Calculated properties

Within HSE06, CdPb4S3Se2 in I4/mmm ([001] axis strained uniaxially by -2.4%) is found to have a lattice constant a of 4.275 Å, a lattice constant c of 28.93 Å, a density of 7.509 g/cm³, a mean distance to the nearest neighbour of 2.732 Å, a shortest distance from Se to its first shell of neighbours of 2.656 Å and a longest distance from Se to its first shell of neighbours of 3.179 Å.
Within PBEsol, MoCrCN in P3m1 ((0001) plane strained biaxially by +2%) is found to have a lattice constant a of 2.837 Å, a lattice constant c of 5.351 Å, a density of 7.743 g/cm³, a mean distance to the nearest neighbour of 2.085 Å, a shortest distance from N to its first shell of neighbours of 2.068 Å and a longest distance from N to its first shell of neighbours of 2.168 Å.
Within r²SCAN, Bi2SnHg in Fm-3m is found to have a lattice constant a of 7.724 Å, a density of 10.63 g/cm³, a mean distance to the nearest neighbour of 3.345 Å, a shortest distance from Sn to its first shell of neighbours of 3.345 Å and a longest distance from Sn to its first shell of neighbours of 3.345 Å.
Within r²SCAN, SnPt8 in I4/mmm ((110) plane strained biaxially by +0.8%) is found to have a lattice constant a of 8.408 Å, a lattice constant c of 4.027 Å, a density of 19.60 g/cm³, a mean distance to the nearest neighbour of 2.800 Å, a shortest distance from Sn to its first shell of neighbours of 2.802 Å and a longest distance from Sn to its first shell of neighbours of 2.840 Å.
Measurements on unstrained FePt2Ni (ferronickelplatinum, P4/mmm) find a = 3.871, c = 3.635 Å and a density of 15.39 g/cm³. FePt2Ni in P4/mmm (-1.5% biaxial strain in the (001) plane) was studied in r²SCAN, where its lattice constant a equals 3.797 Å, its lattice constant c equals 3.703 Å, its density equals 15.70 g/cm³, its mean distance to the nearest neighbour equals 2.652 Å, its shortest distance from Ni to its first shell of neighbours equals 2.652 Å and its longest distance from Ni to its first shell of neighbours equals 2.685 Å.
Within r²SCAN, Mg6Si2NF in Fm-3m ((111) plane strained biaxially by +0.8%) is found to have a lattice constant a of 8.557 Å, a density of 2.492 g/cm³, a mean distance to the nearest neighbour of 2.268 Å, a shortest distance from Si to its first shell of neighbours of 3.012 Å, a longest distance from Si to its first shell of neighbours of 3.038 Å and a strain normal to the (111) plane of -0.397 %.
Sr4Te3 in R-3m was studied in r²SCAN, where its lattice constant a equals 4.674 Å, its lattice constant c equals 46.04 Å, its density equals 4.194 g/cm³, its mean distance to the nearest neighbour equals 3.333 Å, its shortest distance from Sr to its first shell of neighbours equals 3.328 Å and its longest distance from Sr to its first shell of neighbours equals 3.345 Å.
Within HSE06, ordered AlAs0.8Sb0.2 in I-4 ([001] axis strained uniaxially by +2.25%) is found to have a lattice constant a of 9.060 Å, a lattice constant c of 5.904 Å, a density of 3.813 g/cm³, a mean distance to the nearest neighbour of 2.485 Å, a shortest distance from As to its first shell of neighbours of 2.466 Å and a longest distance from As to its first shell of neighbours of 2.481 Å.
Pb2SnPd9 in P-3m1 was studied in r²SCAN, where its lattice constant a equals 5.734 Å, its lattice constant c equals 7.023 Å, its density equals 12.38 g/cm³ and its mean distance to the nearest neighbour equals 2.839 Å.
TiZrGe in P-62m (under 5 GPa pressure) was studied in r²SCAN, where its lattice constant a equals 7.234 Å, its lattice constant c equals 3.575 Å, its density equals 6.510 g/cm³, its mean distance to the nearest neighbour equals 2.712 Å, its shortest distance from Zr to its first shell of neighbours equals 2.627 Å and its longest distance from Zr to its first shell of neighbours equals 2.688 Å.
Within r²SCAN, NbGeC2 in P3m1 ((0001) plane strained biaxially by +1%) is found to have a lattice constant a of 3.336 Å, a lattice constant c of 22.14 Å, a density of 5.899 g/cm³, a mean distance to the nearest neighbour of 2.030 Å, a shortest distance from C to its first shell of neighbours of 2.003 Å and a longest distance from C to its first shell of neighbours of 2.172 Å.
Y4SeO2 in R-3m was studied in r²SCAN, where its lattice constant a equals 3.640 Å, its lattice constant c equals 35.87 Å, its density equals 5.646 g/cm³, its mean distance to the nearest neighbour equals 2.496 Å, its shortest distance from O to its first shell of neighbours equals 2.374 Å and its longest distance from O to its first shell of neighbours equals 2.555 Å.
Measurements on unstrained BP (zincblende, F-43m) find a density of 2.9693 g/cm³. BP in P63/mmc (+1.5% biaxial strain in the (0001) plane) was studied in r²SCAN+rVV10, where its lattice constant a equals 3.247 Å, its lattice constant c equals 7.903 Å, its density equals 1.923 g/cm³, its mean distance to the nearest neighbour equals 1.875 Å, its shortest distance from P to its first shell of neighbours equals 1.875 Å and its longest distance from P to its first shell of neighbours equals 1.875 Å.
Within r²SCAN, Ta3ZnN in Cmcm (at 6 GPa) is found to have a lattice constant a of 3.147 Å, a lattice constant b of 10.65 Å, a lattice constant c of 8.245 Å, a density of 14.95 g/cm³, a mean distance to the nearest neighbour of 2.243 Å and a shortest distance from Zn to its first shell of neighbours of 2.601 Å.
Ni5AgIn9 in P31m was studied in r²SCAN, where its lattice constant a equals 7.670 Å, its lattice constant c equals 5.386 Å, its density equals 8.682 g/cm³ and its mean distance to the nearest neighbour equals 2.648 Å.
La6SbPO6 in Cm was studied in HSE06, where its lattice constant a equals 13.76 Å, its lattice constant b equals 4.019 Å, its lattice constant c equals 12.29 Å, its density equals 6.020 g/cm³, its mean distance to the nearest neighbour equals 2.471 Å and its β of the conventional cell equals 118.6 °.